| crystal | symmetry | case | functional | result |
|---|---|---|---|---|
| KAg₂PSe₄ | No. 121 | - | PET-OMat-S+D3(BJ) (machine-learned potential) | cell volume per atom 25 A^3/atom |
| CaRh6As4 | P-6m2 | Si substituting for As (9-fold site), 1 in 12 | HSE | near-Fermi-level density of states (DOS, window half-width ≈ 0.4 eV) 0.336 states/eV per atom |
| Ga₂PAs | No. 11 | - | r2SCAN+D4 | direction-averaged hole mass mh (harmonic mean) 0.199 m_e |
| RuPt₄Pd₃ | No. 139 | - | MACE-MPA-0 (machine-learned potential) | formation energy per atom 0.0 eV/atom |